compound & space group & system & method & result \\
\hline
epsilon-dititanium nitride & P4$_2$/mnm, no. 136 & - & GGA-PBEsol & density of states within about 0.2 eV of the Fermi energy 0.484 states/eV per atom; G$_{VRH}$ 127.2 GPa; Young's modulus E in the Hill approximation 319.6 GPa; c$_{11}$ 322.7 GPa; c$_{12}$ 205.6 GPa; c$_{13}$ 113.2 GPa \\
Rh$_2$BaB$_2$ & I4/mmm, no. 139 & - & GGA-PBEsol & density of states within about 0.2 eV of the Fermi energy 0.255 states/eV per atom; ħω_p (directional average) 3.147 eV; ω$_p$ (basal plane) 3.423 eV; Drude plasma energy ħω_p along the c axis 2.503 eV; orientationally averaged ρλ figure of merit 27.58 10⁻¹⁶ Ω m²; ab-plane ρ × λ 23.62 10⁻¹⁶ Ω m² \\
C49 titanium disilicide & Cmcm, no. 63 & (100) biaxial strain, ε = -1% & HISS & density of states within about 0.2 eV of the Fermi energy 0.184 states/eV per atom; E(ε) − E(0) 2.756 meV per atom; ⟨σ$_∥$⟩ (tension positive) -3.249 GPa \\
Ta2WVC4 & Pmm2 & - & WC & density of states within about 0.2 eV of the Fermi energy 0.774 states/eV per atom \\